With r2SCAN, we obtain for Sc substituting for Ti (next to 7 Co and 7 Ti) in Ti4Co3 (R-3) (1 in 16) a near-Fermi-level density of states (DOS, window half-width ≈ 0.4 eV) of 0.756 states/eV per atom, a spin polarisation in the vicinity of the Fermi level of 36.75 %, a net spin magnetic moment per cell of 14.22 Bohr magnetons and a largest local spin magnetic moment μ_spin of 1.337 Bohr magnetons.
Calculations on GaNi₂V (I4/mmm, #139) with PBEsol yield a near-Fermi-level density of states (DOS, window half-width ≈ 0.4 eV) of 1.068 states/eV per atom.
With PBEsol, we obtain for a neutral barium-site vacancy (V_Ba) in Sn₂Ir₂Ba (I4/mmm, #139) (supercell of 25 atoms) a near-Fermi-level density of states (DOS, window half-width ≈ 0.4 eV) of 0.379 states/eV per atom.
Calculations on a substitutional oxygen impurity at the nitrogen site (O_N) in molybdenum mononitride (Pm3̄m, #221) (substituted fraction x = 1/12) with HSE06 yield a near-Fermi-level density of states (DOS, window half-width ≈ 0.4 eV) of 0.282 states/eV per atom.
With HSE06, we obtain for a neutral Hf-on-Rh antisite in Hf3Rh2Al3 (P-62m) (24-atom cell) a near-Fermi-level density of states (DOS, window half-width ≈ 0.4 eV) of 0.434 states/eV per atom.
Calculations on a substitutional carbon impurity at the nitrogen site (C_N) in Ca₈PN₄ (F4̄3m, #216) (6.25% C substitution) with HSE06 (remark: doubtful: the average over energy may be far from the value at the Fermi level itself, and can even change the other way) yield a near-Fermi-level density of states (DOS, window half-width ≈ 0.4 eV) of 0.201 states/eV per atom.
With HSE03, we obtain for Ag substituting for Ir (14-fold site) in RuIr2NiAl4 (P4mm) (1 in 8) a near-Fermi-level density of states (DOS, window half-width ≈ 0.4 eV) of 0.214 states/eV per atom.
Calculations on the neutral tantalum self-interstitial (Taᵢ) in ZrTaS₄ (P2/m, #10) (supercell of 24 atoms) with r2SCAN+D3(BJ) yield a near-Fermi-level density of states (DOS, window half-width ≈ 0.4 eV) of 0.471 states/eV per atom.
With HSE06+D3(BJ), we obtain for PtTiNb2S8 (P3m1) a near-Fermi-level density of states (DOS, window half-width ≈ 0.4 eV) of 0.304 states/eV per atom.
Calculations on a neutral zirconium-site vacancy (V_Zr) (3-fold site) in CuZr₄C₂N (R3̄m, #166) (supercell of 32 atoms) with BEEF-vdW yield a near-Fermi-level density of states (DOS, window half-width ≈ 0.4 eV) of 0.501 states/eV per atom.
With r2SCAN+SOC, we obtain for a substitutional arsenic impurity at the tin site (As_Sn) in GeSi₃C₃Sn (Pm, #6) (substituted fraction x = 1/4) a near-Fermi-level density of states (DOS, window half-width ≈ 0.4 eV) of 0.061 states/eV per atom.
Calculations on TaSn₂VTe₂Se₆ (Pm, #6) with rev-vdW-DF2 yield a near-Fermi-level density of states (DOS, window half-width ≈ 0.4 eV) of 0.499 states/eV per atom, a spin polarisation in the vicinity of the Fermi level of 15.29 %, a largest local spin magnetic moment μ_spin of 0.649 Bohr magnetons and a mixing enthalpy with respect to P2/m VSn₂TaSe₈ and P2/m VSn₂TaTe₈ of -2.954 meV per atom.
With PBEsol, we obtain for Al substituting for Fe in FeB4 (Pnnm) (1 in 8) a near-Fermi-level density of states (DOS, window half-width ≈ 0.4 eV) of 0.349 states/eV per atom.
Calculations on infinite-layer NiLaO₂ with vdW-DF-C09 yield a near-Fermi-level density of states (DOS, window half-width ≈ 0.4 eV) of 0.347 states/eV per atom and a largest local spin magnetic moment μ_spin of 0.000 Bohr magnetons.
With PBEsol, we obtain for Yb₂Sb₄O₈BrCl (I4/mmm, #139) a near-Fermi-level density of states (DOS, window half-width ≈ 0.4 eV) of 0.314 states/eV per atom and a mixing enthalpy with respect to P4/mmm YbSb₂O₄Br and P4/mmm YbSb₂O₄Cl of -0.886 meV per atom.
With rMS-RPBEl, we obtain for AlIrBa₂ (R3m, #160) a near-Fermi-level density of states (DOS, window half-width ≈ 0.4 eV) of 0.912 states/eV per atom.